Calculated properties

Q: What does PET-OMat-S (machine-learned potential) give for AlGa3N4 [Pc]?
A: The volume is 11.5 Å³/atom.

Task: estimate the BLYP result for CsCdI3 [Pm-3m].
Answer: volume 47.8 Å³/atom

Task: estimate the MACE-MPA-0 (machine-learned potential) result for orthorhombic InGaAs2 [#39].
Answer: formation energy -0.28 eV/atom

Task: estimate the MACE-MPA-0 (machine-learned potential) result for rhombohedral InGaAl2O6 [#146].
Answer: volume 10.0 Å³/atom